DFT results

Crystal  Method  Formation energy from the elements [eV per atom]
CuPt-type PtAg  PET-MAD-S 1.6 (machine-learned potential)  -0.05